Formula; Case; Method; Remark; Result
(0001)-oriented wurtzite Zn0.67Mg0.33O between short-circuited zirconium-terminated ZrN(111) electrodes; 8 cation planes thick, ordered alloy (minority cations in zigzag chains), epitaxially strained rock-salt ZrN, single polar domain, cation planes indexed along the polarization direction; r2SCAN+rVV10; "not checked against measurements; an interface reacted"; "mean cation Bader charge in cation plane 7 0.94 e; mean cation Bader charge in cation plane 8 0.52 e"
ferroelectric Pca2_1 HfO2(001) film sandwiched between Ir(110) electrodes under short-circuit conditions; 8 cation planes thick, fcc Ir strained to fit the film, abrupt single-domain model, polarization counted from cubic fluorite, polarized from bottom to top, with one O moved from the film's outermost layer into the electrode at the bottom interface, one per 79 Å², neutral cell, planes counted from the interface that the polarization points away from; r2SCAN+rVV10; not checked against measurements; "mean cation Bader charge in cation plane 7 2.65 e; mean cation Bader charge in cation plane 8 2.44 e"
a shorted capacitor of polar (Pca21) Hf0.5Zr0.5O2 (001) between W(110) electrodes; 8 cation planes thick, ordered alloy, bcc W strained to fit the film, abrupt single-domain model, polarization counted from cubic fluorite, with Ti in place of the metal of the electrode's first plane at its top interface, polarized toward the top interface, planes counted from the interface that the polarization points away from; r2SCAN+rVV10; not checked against measurements; "mean cation Bader charge in cation plane 7 2.63 e; mean cation Bader charge in cation plane 8 1.89 e"
a shorted capacitor of wurtzite Al0.86B0.14N (0001) between Ti(0001) electrodes; 8 cation planes thick, ordered alloy with zigzag chains of the rarer cation, hcp Ti strained to fit the film, single domain, planes counted from the interface that the polarization points away from; r2SCAN+rVV10; "not checked against measurements; an electrode reconstructed; an interface reacted"; "mean cation Bader charge in cation plane 7 2.25 e; mean cation Bader charge in cation plane 8 0.91 e"
short-circuited V(001)/PbZr0.5Ti0.5O3(001)/V(001) capacitor with a tetragonal P4mm film; 17 cation planes thick, ending in PbO, ordered alloy, bcc V strained to fit the film, single domain, planes counted from the interface that the polarization points away from; r2SCAN+rVV10; "not checked against measurements; the electrode is strained by up to 5.3%; an interface reacted"; "mean cation Bader charge in cation plane 7 1.40 e; mean cation Bader charge in cation plane 8 2.46 e; mean cation Bader charge in cation plane 9 1.40 e; mean cation Bader charge in cation plane 10 2.46 e; mean cation Bader charge in cation plane 11 1.40 e; mean cation Bader charge in cation plane 12 2.46 e"
shorted FeCAP made of (001)-oriented Pca21 Hf0.5Zr0.5O2 and (100)-oriented, oxygen-terminated IrO2 electrodes; 8 cation planes thick, ordered alloy, rutile IrO2 strained to fit the film, abrupt single-domain model, polarization counted from cubic fluorite, with 1 O added for each outermost cation at its top interface, polarized away from the top interface, planes counted from the interface that the polarization points away from; r2SCAN+rVV10; "not checked against measurements; the film became distorted at an interface"; "mean cation Bader charge in cation plane 7 2.66 e; mean cation Bader charge in cation plane 8 2.63 e"
(0001)-oriented wurtzite Al0.67Sc0.33N between short-circuited titanium-terminated TiN(111) electrodes; 8 cation planes thick, ordered alloy with zigzag chains of the rarer cation, rock-salt TiN strained to fit the film, abrupt single-domain model, polarized from bottom to top, with one added N atom in the layer of cation plane 4 from the bottom, one per 55 Å², neutral cell, planes counted from the interface that the polarization points away from; r2SCAN+rVV10; "not checked against measurements; the electrode is strained by up to 5.6%"; "mean cation Bader charge in cation plane 7 2.23 e; mean cation Bader charge in cation plane 8 1.78 e"
WSi2(110)/wz-Al0.86Sc0.14N(0001)/WSi2(110) stack in short circuit; 8 cation planes thick, ordered alloy with zigzag chains of the rarer cation, tetragonal WSi2 strained to fit the film, abrupt single-domain model, planes counted from the interface that the polarization points away from; r2SCAN+rVV10; "not checked against measurements; the electrode is strained by up to 7.7%; an electrode reconstructed"; "mean cation Bader charge in cation plane 7 2.32 e; mean cation Bader charge in cation plane 8 2.19 e"
(0001)-oriented wurtzite AlN between short-circuited nickel-terminated NiSi2(001) electrodes; 8 cation planes thick, fluorite-type NiSi2 strained to fit the film, abrupt single-domain model, polarized from bottom to top, with one N vacancy in the outermost layer at the top interface, one per 75 Å², neutral cell, planes counted from the interface that the polarization points away from; r2SCAN+rVV10; "not checked against measurements; an electrode reconstructed"; "mean cation Bader charge in cation plane 7 2.37 e; mean cation Bader charge in cation plane 8 2.22 e"
ferroelectric Pca2_1 HfO2(001) film sandwiched between Mo(110) electrodes under short-circuit conditions; 8 cation planes thick, bcc Mo strained to fit the film, abrupt single-domain model, polarization counted from cubic fluorite, polarized from bottom to top, with one O moved from the film's outermost layer into the electrode at the top interface, one per 79 Å², neutral cell, planes counted from the interface that the polarization points away from; r2SCAN+rVV10; not checked against measurements; "mean cation Bader charge in cation plane 7 2.65 e; mean cation Bader charge in cation plane 8 2.19 e"
RuAl(110)/wz-AlN(0001)/RuAl(110) stack in short circuit; 8 cation planes thick, CsCl-type RuAl strained to fit the film, abrupt single-domain model, polarized from bottom to top, with one N vacancy in the outermost layer at the top interface, one per 83 Å², neutral cell, planes counted from the interface that the polarization points away from; r2SCAN+rVV10; "not checked against measurements; the electrode is strained by up to 6.2%; an electrode reconstructed"; "mean cation Bader charge in cation plane 7 2.39 e; mean cation Bader charge in cation plane 8 2.11 e"